First-principles data

Task: estimate the LC-ωPBE-D3(BJ)/SMD//B3LYP-D4 result for the aqueous cleavage of the Si-N bond of SiF3-NHSiF3 (a cluster model of silicon nitride) by water (3 further explicit waters, in pure water, associative path) (remark: this method missed its lab check).
Answer: fourth transition-state free energy with respect to infinitely separated reactants (silicon–nitrogen bond cleavage, 25 °C) -1.7 kJ/mol and G_rel of the product complex (25 °C, reference: infinitely separated reactants) -25.9 kJ/mol

Task: estimate the LC-ωPBE-D3(BJ)/SMD//B3LYP-D4 result for Si-O bond breaking in the Al silicate model anion SiF3-OAl(OH)3⁻ by H3PO4 in aqueous solution (3 additional explicit H₂O, etchant at 1 mol L⁻¹, associative reaction path) (remark: this method missed its lab check; includes the metal's uptake of water; the metal may hold too few waters; forms with a further bridge, which can be much lower, were left out).
Answer: free energy of the H-transfer transition state TS4 relative to the isolated reactants at 25 °C -8.5 kJ/mol, ΔG for forming the fourth intermediate, an adduct, from the isolated reactants at 25 °C -8.3 kJ/mol, free-energy difference at 25 °C (fifth transition state, with Si–O cleavage, minus separated reactants) 26.6 kJ/mol and G_rel of the product complex (25 °C, reference: infinitely separated reactants) -5.6 kJ/mol

Q: What does r²SCAN-D4/SMD//B3LYP-D4 give for the aqueous cleavage of the Si-Ge bond of SiH2(GeH3)-GeH3 (a cluster model of SiGe) by HF2⁻ (4 further explicit waters, etchant at 1 mol/L, associative path) (remark: this method missed its lab check; in ωB97M-V/SMD it lies below a neighboring minimum, so is no barrier from that side)?
A: The free energy of the H-transfer transition state TS4 relative to the isolated reactants at 25 °C is 56.3 kJ/mol.

Task: estimate the ωB97M-V/C-PCM//B3LYP-D4 result for aqueous-phase scission of the zirconium–oxygen bond in Zr(OH)2F-OZr(OH)3 (a molecular model for ZrO2) by H2O2 (whose oxygen–oxygen bond stays intact) (3 additional explicit H₂O, etchant at 1 mol L⁻¹, path starting with binding of the new group at the metal center) (remark: this method missed its lab check; includes the metal's uptake of water; the metal may hold too few waters; forms with a further bridge, which can be much lower, were left out).
Answer: ΔG_TS4 relative to the sum of the isolated reactants (transfer of 2 H, T = 25 °C) -91.1 kJ/mol, Gibbs energy of the fourth intermediate relative to the separated reactants, with the bond whole and a new group other than water on the metal, 25 °C -154.9 kJ/mol, free-energy difference at 25 °C (fifth transition state, with Zr–O cleavage, minus separated reactants) -93.3 kJ/mol and G_rel of the product complex (25 °C, reference: infinitely separated reactants) -114.7 kJ/mol

Task: estimate the ωB97M-V/SMD//B3LYP-D4 result for the rupture of the Si–N linkage of SiF3–NHSiH3 (a molecular model of silicon nitride) on reaction with the F⁻ ion in water (6 additional explicit H₂O, etchant at 1 mol L⁻¹, associative reaction path) (remark: this method missed its lab check; in ωB97M-V/SMD it lies below a neighboring minimum, so is no barrier from that side).
Answer: ΔG_TS4 relative to the sum of the isolated reactants (transfer of 2 H, T = 25 °C) -14.8 kJ/mol

Task: estimate the LC-ωPBE-D3(BJ)/SMD//B3LYP-D4 result for Si–O bond cleavage in SiF3-OSi(OH)3 (a cluster model of SiO2) by H3PO4 in aqueous solution (2 additional explicit H₂O, etchant at 1 mol L⁻¹, associative reaction path) (remark: this method missed its lab check; the vibrations don't confirm a saddle).
Answer: fourth transition-state free energy with respect to infinitely separated reactants (silicon–oxygen bond cleavage, 25 °C) 40.5 kJ/mol

Q: What does LC-ωPBE-D3(BJ)/SMD//B3LYP-D4 give for the aqueous cleavage of the Si-O bond of Si(NH2)2(OH)-OSiH3 (a cluster model of silicon oxynitride) by HF with H3PO4 (3 further explicit waters, etchant at 1 mol/L, its parts already together, associative path) (remark: this method missed its lab check; in ωB97M-V/SMD it lies below a neighboring minimum, so is no barrier from that side)?
A: The free energy of the H-transfer transition state TS4 relative to the isolated reactants at 25 °C is -79.7 kJ/mol and the Gibbs free energy of TS5 (H transfer) relative to the separated reactants at 25 °C is -74.1 kJ/mol.

Task: estimate the LC-ωPBE-D3(BJ)/SMD//B3LYP-D4 result for Al–As bond cleavage in Al(OH)2(H2O)-AsH2 (a cluster model of AlAs) by H3PO4 in aqueous solution (3 additional explicit H₂O, etchant at 1 mol L⁻¹, path starting with binding of the new group at the metal center) (remark: this method missed its lab check; in ωB97M-V/SMD it lies below a neighboring minimum, so is no barrier from that side; includes the metal's uptake of water; the metal may hold too few waters).
Answer: fourth transition-state free energy with respect to infinitely separated reactants (aluminum–arsenic bond cleavage, 25 °C) -72.0 kJ/mol

Task: estimate the r²SCAN-D4/SMD//B3LYP-D4 result for the SiF3-N(SiH3)2 + HF reaction in water (Si–N bond breaking, silicon nitride cluster model) (2 additional explicit H₂O, etchant at 1 mol L⁻¹, associative reaction path) (remark: this method missed its lab check; no saddle was found, so a constrained structure stands in for it).
Answer: fourth transition-state free energy with respect to infinitely separated reactants (silicon–nitrogen bond cleavage, 25 °C) -15.6 kJ/mol

Task: estimate the r²SCAN-D4/SMD//B3LYP-D4 result for the aqueous cleavage of the Si-As bond of SiH2(OH)-AsH2 (a cluster model of arsenic-doped silicon) by HF with H3O⁺ (3 further explicit waters, etchant at 1 mol/L, its parts already together, associative path) (remark: this method missed its lab check).
Answer: fourth transition-state free energy with respect to infinitely separated reactants (silicon–arsenic bond cleavage, 25 °C) 36.0 kJ/mol and G_rel of the product complex (25 °C, reference: infinitely separated reactants) -58.0 kJ/mol

Q: What does PBE0-D3(BJ)/SMD//B3LYP-D4 give for Si–N bond cleavage in SiF3-NHCH3 (a cluster model of SiCN) by HF in aqueous solution (3 additional explicit H₂O, etchant at 1 mol L⁻¹, associative reaction path) (remark: this method missed its lab check)?
A: The ΔG‡(TS4) vs. separated reactants, Si-N breaks, 3 H transfers, 25 °C is -0.2 kJ/mol and the G_rel of the product complex (25 °C, reference: infinitely separated reactants) is -101.6 kJ/mol.

Task: estimate the PBE0-D3(BJ)/SMD//B3LYP-D4 result for aqueous Si–N hydrolysis (cluster: SiF3-N(CH3)2, model for: SiCN, reagent: H2O, assisting species: H3PO4) (3 additional explicit H₂O, etchant at 1 mol L⁻¹, associative reaction path) (remark: this method missed its lab check; no saddle was found, so a constrained structure stands in for it).
Answer: fourth transition-state free energy with respect to infinitely separated reactants (silicon–nitrogen bond cleavage, 25 °C) -4.8 kJ/mol

Task: estimate the ωB97M-V/C-PCM//B3LYP-D4 result for the aqueous cleavage of the Si-N bond of Si(SiH3)2(NH2)-NHSiH3 (a cluster model of silicon-rich nitride) by water (helped by H3PO4) (3 additional explicit H₂O, etchant at 1 mol L⁻¹, associative reaction path) (remark: this method missed its lab check; in ωB97M-V/SMD it lies below a neighboring minimum, so is no barrier from that side).
Answer: free energy of the H-transfer transition state TS4 relative to the isolated reactants at 25 °C 7.5 kJ/mol

Task: estimate the ωB97M-V/SMD//B3LYP-D4 result for the oxidative attack of H2O2 on the Cd–Te bond of the Cd(OH)(H2O)2–TeH cluster model of CdTe in water (multistep oxidation in 1 M etchant with 3 extra explicit solvent waters) (remark: this method missed its lab check; a structure keeps a stray imaginary mode; includes the metal's uptake of water; the metal may hold too few waters).
Answer: Gibbs energy of the fourth transition state relative to the separated reactants (Te-O forms and 2 H transfers, 25 °C) -156.2 kJ/mol, Gibbs energy of the fourth intermediate relative to the separated reactants (with the bond whole and a new group other than water on the metal after the oxidant has split, 25 °C) -171.2 kJ/mol, Gibbs free energy of TS5 (H transfer) relative to the separated reactants at 25 °C -170.2 kJ/mol, Gibbs energy of the fifth intermediate relative to the separated reactants (with the bond whole and a new group other than water on the metal after the oxidant has split, 25 °C) -183.6 kJ/mol, Gibbs energy of the sixth transition state relative to the separated reactants (2 H transfers, 25 °C) -165.5 kJ/mol and Gibbs energy of the sixth intermediate relative to the separated reactants (with the bond whole and a new group other than water on the metal after the oxidant has split, 25 °C) -182.2 kJ/mol

Task: estimate the ωB97M-V/SMD//B3LYP-D4 result for H3PO4-mediated Si–N bond scission by water at the Si(NH2)2-NH unit of the Si(NH2)2NH(SiH2NH)3 ring (silicon nitride cluster model, aqueous phase) (3 additional explicit H₂O, etchant at 1 mol L⁻¹, associative reaction path) (remark: this method missed its lab check; in ωB97M-V/SMD it lies below a neighboring minimum, so is no barrier from that side).
Answer: free energy of the H-transfer transition state TS4 relative to the isolated reactants at 25 °C -24.8 kJ/mol

Task: estimate the ωB97M-V/C-PCM//B3LYP-D4 result for F⁻-mediated splitting of SiF3-N(CH3)SiH3 (SiCN model cluster) at its Si–N bond under aqueous conditions (3 additional explicit H₂O, etchant at 1 mol L⁻¹, associative reaction path) (remark: this method missed its lab check).
Answer: fourth transition-state free energy with respect to infinitely separated reactants (silicon–nitrogen bond cleavage, 25 °C) -40.8 kJ/mol and G_rel of the product complex (25 °C, reference: infinitely separated reactants) -58.0 kJ/mol